Computed values

ωB97M-V/SMD//B3LYP-D4 predicts that the intermediate in the aqueous cleavage of the Si-Si bond of SiH(GeH3)(SiH3)-SiH3 (a cluster model of SiGe) by HF2⁻ (3 further explicit waters, etchant at 1 mol/L, associative path; at this point: adduct) has a Si-Si Wiberg bond order (bond to the leaving group) of 0.97, an intrinsic atomic orbital charge on the central Si of 0.43 e, an intrinsic atomic orbital charge on the leaving Si of 0.35 e and a Si-F Wiberg bond order (new bond) of 0.30.